Computed values

TiRh2Ga [P4/mmm] by SOGGA => volume 13.8 Å³/atom
trigonal tin carbide SnC [P3m1, #156], +1.6% biaxial strain in the (0001) plane by r2SCAN meta-GGA => volume 16.5 Å³/atom
Ba2Ag2S2Se [C2/m], -1.5% biaxial strain in the (001) plane by DFT-LDA => volume 26.2 Å³/atom
trigonal Ga₄P₂AsSb [P3m1, #156] by HSE06 hybrid DFT => volume 23.0 Å³/atom